{"formula": "Y8Ge3Se3S", "sg": "R-3m", "xc": "r²SCAN+rVV10", "number of 4d electrons per yttrium atom in filled states": 2.0, "occupied Y 4d band centre relative to E_F [eV]": -2.76, "number of 4s electrons per germanium atom in filled states": 1.3, "occupied Ge 4s band centre relative to E_F [eV]": -8.28, "number of 4p electrons per germanium atom in filled states": 3.3, "occupied Ge 4p band centre relative to E_F [eV]": -1.83}